DFT results

Q: What does r²SCAN+rVV10 give for Ti5Si4 (001) on SrSn (111), coincidence cell 2?
A: The work of separation per unit area is 1.56 J/m², the minimum distance across the interface d_min is 2.62 Å and the work function of Ti5Si4 minus that of SrSn is 0.0726 eV.

Q: What does r²SCAN+rVV10 give for hexagonal molybdenum disulfide (0001) on manganese dioxide (110)?
A: The work of separation per unit area is 0.435 J/m², the minimum distance across the interface d_min is 3.01 Å and the interface dipole barrier is -1.68 eV.

Task: estimate the r²SCAN+rVV10 result for InGeTe3 in bilayer form (remark: this method failed a lab check: work of separation).
Answer: separation energy per unit area 0.262 J/m²

Q: What does r²SCAN+rVV10 give for scandium oxysulfide (0001) on copper cadmium germanium sulfide (110)?
A: The work of separation per unit area is 0.412 J/m², the minimum distance across the interface d_min is 2.28 Å and the interface dipole barrier is -0.348 eV.

Q: What does r²SCAN+rVV10 give for zirconium silicate (110) on magnesium oxide (100)?
A: The work of separation per unit area is 0.854 J/m², the minimum distance across the interface d_min is 2.09 Å and the interface dipole barrier is 1.21 eV.

Q: What does r²SCAN+rVV10 give for Fd-3m YRh2(110) on Fm-3m GeTe(110) (remark: this method failed a lab check: work of separation)?
A: The work of separation per unit area is 2.55 J/m².

Task: estimate the r²SCAN+rVV10 result for dititanium oxide (0001) on titanium (0001), coincidence cell 3.
Answer: work of separation per unit area 4.33 J/m², minimum distance across the interface d_min 2.61 Å and work function of Ti2O minus that of Ti 0.0481 eV

Task: estimate the r²SCAN+rVV10 result for tantalum carbide (100) on potassium hydride (100) (remark: this method failed a lab check: work of separation).
Answer: work of separation per unit area 0.622 J/m²